Simulation summary

Crystal, System, Functional, Remark, Result
OH-terminated amorphous SiO2 (4.1 OH nm⁻²), "reaction O-[C4H12NSi]* + MoCl5 → O-MoCl4* + [C4H12NSi]Cl at a full inhibitor layer of bis(dimethylamino)dimethylsilane (bound by SiMe2(NMe2)2 + H* → SiC4H12N* + C2H7N; 2.1 per nm²), less one molecule per cell,, in-plane cell area 1.45 nm²", r²SCAN+rVV10, not checked against measurements; one patch of a glass that a learned potential made; the reference layer relaxed to a lower form; the slab has a lower form, "transition-state energy referenced to the reactants at infinite separation 1.42 eV; activation energy E_a referenced to the adsorbed state 2.23 eV; ΔE_rxn (separated reactants → adsorbed products) -0.30 eV; reaction energy including product desorption, relative to the separated reactants 0.13 eV"
"Ru (0001), bare", "reaction Hf(NMe2)4 → C8H23HfN4* + H* (by C-H scission; Hf(NMe2)4 = tetrakis(dimethylamido)hafnium) at a full inhibitor layer of butylamine (bound by BuNH2 → C4H10N* + ½ H2; 2.5 per nm²), less one molecule per cell,, in-plane cell area 1.57 nm²", optB88-vdW//r²SCAN+rVV10, not checked against measurements, "transition-state energy referenced to the reactants at infinite separation -1.10 eV; activation energy E_a referenced to the adsorbed state 0.44 eV; inhibitor-induced shift in transition-state energy (inhibited minus uninhibited surface, each at its best site) 1.63 eV; ΔE_rxn (separated reactants → adsorbed products) -2.00 eV"